Calculated properties

| Crystal | Symmetry | System | Functional | Result |
|---|---|---|---|---|
| NbCrGe | Pnma | - | r2SCAN+SOC | magnetic anisotropy energy density 0.088 MJ/m³; E_MAE 0.025 meV per magnetic atom |
| K4Rh3IrS8 | R-3m | 193Ir nuclear gamma resonance (NGR) spectrum | DFT (r2SCAN) | Ir quadrupole splitting 1.35 mm/s; EFG tensor eigenvalue Vzz for Ir 8.75 ×10²¹ V/m²; quadrupole asymmetry parameter for iridium 0.00 |